{"compound": "YIn3N4 (yttrium indium nitride)", "space_group": "P-43m", "method": "rSCAN", "atomic volume [A^3/atom]": 16.1}
{"compound": "Ru-In compound RuIn2", "space_group": "Fddd", "system": "at 3 GPa", "method": "mBEEF", "atomic volume [A^3/atom]": 17.7}
{"compound": "Cu2SnGeP4", "space_group": "I-4", "method": "r2SCAN+D3(BJ)", "atomic volume [A^3/atom]": 19.5}
{"compound": "Ba2LuVO6", "space_group": "Fm-3m", "method": "PET-OMAD-S (machine-learned potential)", "atomic volume [A^3/atom]": 13.6}